Simulation summary

SiMe4 adsorbed on chlorinated monoclinic HfO2(-111), with 2.3 terminal Cl and 6.9 bridging Cl per nm², coverage 0.76 per nm², intact by r²SCAN+rVV10 -> deformation energy of the surface 0.00 eV, ΔE_def of the adsorbate 0.00 eV, E_int between the deformed adsorbate and surface -0.36 eV, nonlocal dispersion component of E_ads -0.27 eV